Simulation summary

bare Cu(100) following bromine adsorption, 7.9 × 10¹⁴ cm⁻² Br added, 1.01 nm² supercell
functional: r2SCAN+rVV10
mean Bader charge (added Br bonded to 4 Cu): -0.44 e
mean Br-Cu bond length (added Br bonded to 4 Cu): 2.540 Å